Q: What does DFT-HSE06 give for tetragonal Gd2Y2O4TeF2 (#139)?
A: The ΔE_f is -3.57 eV/atom.

Task: estimate the r2SCAN+rVV10 result for monoclinic Ge3Si4H2Se3Cl6 (#14).
Answer: ΔE_f -0.70 eV/atom

Q: What does DFT-r2SCAN give for hexagonal Ba3Nb3O6(BO3)2 (#189)?
A: The ΔE_f is -2.95 eV/atom.

Task: estimate the DFT-r2SCAN result for tetragonal CaInO2 (calcium indium oxide) (#123).
Answer: ΔE_f -2.11 eV/atom

Q: What does DFT-r2SCAN give for cubic K-Na-Sn compound K3NaSn (#217)?
A: The ΔE_f is -0.11 eV/atom.

Task: estimate the HSEsol result for rhombohedral CuBe3GaO5 (copper beryllium gallium oxide) (#160).
Answer: ΔE_f -2.32 eV/atom

Task: estimate the r2SCAN+rVV10 result for trigonal TmTh2Pt2AgSn3 (#156).
Answer: ΔE_f -0.97 eV/atom

Task: estimate the DFT-r2SCAN result for AcTaO4 (P21/c).
Answer: ΔE_f -3.53 eV/atom

Q: What does DFT-r2SCAN give for hexagonal Pt-Be-Al compound PtBe4Al (#186)?
A: The ΔE_f is -0.44 eV/atom.

Task: estimate the DFT-r2SCAN result for trigonal TlSn2SbTe2 (#164).
Answer: ΔE_f -0.17 eV/atom

Q: What does DFT-r2SCAN give for tetragonal LaGaN2 (lanthanum gallium nitride) (#129)?
A: The ΔE_f is -0.96 eV/atom.

Task: estimate the r2SCAN+rVV10 result for trigonal CaMgTe2 (calcium magnesium telluride) (#164).
Answer: ΔE_f -1.45 eV/atom

Q: What does DFT-r2SCAN give for BN (P42/mnm)?
A: The ΔE_f is -1.21 eV/atom.
Experimentally, BN (phase not stated) has a formation enthalpy of -252 kJ/mol (298 K).

Q: What does DFT-r2SCAN give for tetragonal DyFeB4 (dysprosium iron boride) (#123)?
A: The ΔE_f is -0.48 eV/atom.

Task: estimate the r2SCAN+rVV10 result for trigonal Na5Ca2N (sodium calcium nitride) (#164).
Answer: ΔE_f -0.34 eV/atom

Q: What does r2SCANh give for tetragonal Li3Ta3OS2F12 (#85)?
A: The ΔE_f is -3.10 eV/atom.

Task: estimate the DFT-r2SCAN result for monoclinic V5W5Si6 (vanadium tungsten silicide) (#8).
Answer: ΔE_f -0.41 eV/atom

Q: What does DFT-r2SCAN give for tetragonal Pd5Au6Sb (palladium gold antimonide) (#123)?
A: The ΔE_f is -0.18 eV/atom.

Task: estimate the DFT-r2SCAN result for triclinic BaReOs3Si4 (barium rhenium osmium silicide) (#1).
Answer: ΔE_f -0.30 eV/atom

Q: What does DFT-r2SCAN give for Cu2Ta4O11 (C2/c)?
A: The ΔE_f is -2.60 eV/atom.

Task: estimate the DFT-r2SCAN result for tetragonal Al4GeAs2Se (#82).
Answer: ΔE_f -0.53 eV/atom

Q: What does DFT-r2SCAN give for rhombohedral HfTaCN (#160)?
A: The ΔE_f is -1.25 eV/atom.

Q: What does DFT-HSE06 give for monoclinic CaTh2O5 (calcium thorium oxide) (#14)?
A: The ΔE_f is -3.62 eV/atom.

Q: What does DFT-r2SCAN give for hexagonal Sc3As2S (#194)?
A: The ΔE_f is -1.76 eV/atom.